Calculated properties

1. CoPt3Cu8Al2 (space group Pm): MACE-MPA-0 (machine-learned potential) atomic volume 13.4 Å^3/atom
2. Fr2NaAsBr6 (space group Fm-3m): GAM mean electronic dielectric constant ε_∞ 3.787, mean long-wavelength refractive index 1.946, refractive index difference n_e − n_o 0.000
3. Li4Ba4BiSb3 (space group I4mm): r²SCAN directionally averaged hole effective mass (harmonic mean) 0.224 m₀, E_mix (ref. LiBaBi and LiBaSb, both P4/nmm) 0.884 meV/atom
4. MnCo4Ge6 (space group I-42m): PBEsol+SOC average DOS within approximately ±0.4 eV of the Fermi level 0.427 states/eV per atom, largest on-site spin moment 3.824 Bohr magnetons, maximum absolute site-resolved orbital moment m_orb 0.009 Bohr magnetons
5. (100)-oriented LaAu2In2 surface (space group I4/mmm), d_slab = 8.7 Å: r²SCAN γ_surf 0.91 J/m2
6. In2Al5As6Sb (space group Cm), neutral As-on-In antisite defect (next to 1 As and 3 Sb), 42-site supercell, all Δμ = 0 relative to the elemental phases: GGA-PBEsol formation enthalpy 0.54 eV
7. Mg4LaCePtCu (space group Amm2): LDA atomic volume 21.4 Å^3/atom
8. (010)-oriented Mg3Ga2Al surface (space group Ibam), d_slab = 7.1 Å: PET-OMat-S (machine-learned potential) γ_surf 0.56 J/m2
9. FePd5Cu6 (space group Immm), (001) surface, 17.2 Å film: GAM work function φ 4.65 eV
10. RuFeP4 (space group P2/m), (110) surface, 12.2 Å film: HISS calculated E_g (direct) 0.456 eV
11. Pt2Cu, (001) film, about 11 Å thick, with Pd for the outermost Pt: PBEsol+DMFT maximum long-time d-shell magnetic moment in the paramagnetic phase 0.040 Bohr magnetons, maximum equal-time d-shell moment 0.573 Bohr magnetons, quasiparticle mass renormalisation 1.013
12. YZnIn6 (space group P4/mmm), neutral Zn-on-Y antisite defect, calculated in a cell of 32 atoms: GGA-PBEsol average DOS within approximately ±0.4 eV of the Fermi level 0.472 states/eV per atom
13. Nb2AlC MAX phase (space group P63/mmc), Cd substituting for Al, 1 in 8: HSE06 (remark: doubtful: it includes the strain energy of another functional's geometry) substitution energy 1.19 eV
14. KTlCdSnTe4 (space group I222): vdW-DF3-opt2 directionally averaged hole effective mass (harmonic mean) 0.624 m₀
15. V2WMoSi8 (space group P2/m): r²SCAN+SOC average DOS within approximately ±0.4 eV of the Fermi level 0.309 states/eV per atom
16. (11-20)-oriented Hf3ZrBi2As2 surface (space group P3m1), d_slab = 7.8 Å: GGA-PBEsol work function φ 4.13 eV
17. CuNiCo6Al4 (space group I4/mmm): HSE06 (remark: doubtful: the cell isn't fully relaxed) atomic volume 12.2 Å^3/atom
18. MgRhNiIn (space group F-43m): vdW-DF3-opt1 average DOS within approximately ±0.2 eV of the Fermi level 0.561 states/eV per atom, avg. Fermi velocity v_F 4.537 10⁵ m/s
19. eldfellite (NaFeS2O8), neutral interstitial H, 36-site supercell, all Δμ = 0 relative to the elemental phases: GAM (remark: not the ground state; doubtful: it includes the strain energy of another functional's geometry) formation enthalpy -0.81 eV
20. Sc3Te2Se2 (space group C2/m): MACE-MPA-0 (machine-learned potential) atomic volume 25.6 Å^3/atom
21. GdRu2B2 (space group Fddd), (001) surface, 4.9 Å film: PET-OMat-S (machine-learned potential) γ_surf 2.32 J/m2
22. OsGa2 (space group Fddd), (001) surface, 4.3 Å film: HSE06 (remark: doubtful: the k-mesh, or the interpolation on it, may be too coarse) work function φ 4.69 eV
23. InGa6Sb7 (space group P1): HSE06 calculated largest spacing between adjacent energy levels near the Fermi level 0.718 eV, calculated gap between the highest occupied and lowest unoccupied levels 0.718 eV
24. BaCa3Sr2Fe2O12 (space group P-4): r²SCAN (remark: doubtful) average DOS within approximately ±0.4 eV of the Fermi level 0.242 states/eV per atom, spin polarization near the Fermi level -83.94 %
25. (100)-oriented Mg2Cd3Te5 surface (space group Imm2), d_slab = 9.2 Å: r²SCAN electron affinity χ 3.46 eV
26. La2GaTe (space group R-3m): GGA-PBEsol average DOS within approximately ±0.2 eV of the Fermi level 0.678 states/eV per atom, avg. Fermi velocity v_F 3.377 10⁵ m/s, G_Hill 21.71 GPa, Hill-averaged Young's modulus 57.55 GPa, elastic tensor component C11 81.45 GPa, elastic tensor component C12 30.88 GPa
27. Ta3VO10 (space group P1): vdW-DF (remark: doubtful) CBM effective mass 4.49 m₀
28. TiVN (space group P3m1): optB86b-vdW (remark: doubtful: it includes the strain energy of another functional's geometry) enthalpy of formation -1.26 eV atom⁻¹
29. (001)-oriented ZrTiO4 surface (space group P21), d_slab = 15.3 Å: GGA-PBEsol γ_surf 2.54 J/m2
30. HfTa5C6 (space group P4/mmm), neutral Ta vacancy (site 1 of 3), 48-site supercell, all Δμ = 0 relative to the elemental phases: r²SCAN formation enthalpy 3.97 eV
31. (100)-oriented Sc5NO5 surface (space group C2/m), d_slab = 9.4 Å: HSE06 work function φ 2.45 eV
32. Ti2RuNiSb2 (space group I-42d): r²SCAN CBM effective mass 0.99 m₀